InGaZnO4 (amorphous, quench rate = 3 K/ps), O atom (bonded to 1 Ga and 2 Zn; 1.89 Å from the defect) at an O vacancy (charge +2; the missing O was bonded to 2 Ga and 1 Zn; nearest metals Ga at 1.9 Å, Zn at 1.9 Å, Ga at 2.0 Å, Zn at 3.2 Å and Zn at 3.3 Å) by HSE06 on r2SCAN geometries (remark: such values missed their lab check; a learned potential made the glass; the sign means little, as η is near 1) => ¹⁷O quadrupolar coupling constant C_Q 5.03 MHz